Computed values

β-strontium cyanamide was studied in derived from r2SCAN and from AFQMC on cohesion (with the RPA's size correction), where its cohesive energy by AFQMC per volume equals 0.328 eV/Å³.
MgGe(BO3)2 [R-3] was studied in derived from r2SCAN and from AFQMC on cohesion (with the RPA's size correction), where its cohesive energy by AFQMC per volume equals 0.685 eV/Å³.